Computed values

The initial uptake of bis(ethylcyclopentadienyl)ruthenium after the inhibitor acetylacetone (enol) (100 Pa; a full layer wherever it stays) on bare Ru(0001) versus amorphous TiO2 with 4.1 OH per nm² (precursor at 10 Pa) was studied in transition-state theory on optB88-vdW//r2SCAN+rVV10 (no better than guessing on published processes) (remark: r2SCAN+rVV10 missed its lab check on sticking probabilities; first steps on ideal surfaces, not a film's selectivity; one patch of a glass that a learned potential made; the limits are for a further step that takes 1 s or no time; this approach missed its lab check on selectivity; uptake on Ru(0001) is rough), where its lower estimate of log10 of the relative uptake rate, Ru(0001) vs. TiO₂, at T = 150 °C equals -2.8 and its upper limit of log10 of the uptake rate on Ru(0001) over that on TiO₂ at 150 °C equals 20.6.